DFT results

Calculations on TlU2O6 (space group Imma, #74) with r²SCAN+U yield a maximum sphere-projected spin moment of 0.91 Bohr magnetons, a mean spin splitting ⟨ΔEs⟩ of the filled bands (topmost 1 eV) of 0.005 eV, an average spin splitting within 1 eV above the conduction band minimum of 0.014 eV and an energy by which the best altermagnetic configuration is favored over the best non-altermagnetic one of 0.1 meV per magnetic atom. Calculations on V2OF4 (space group C2/c, #15) with r²SCAN+U yield a maximum sphere-projected spin moment of 1.48 Bohr magnetons and an energy by which the best altermagnetic configuration is favored over the best non-altermagnetic one of -191 meV per magnetic atom.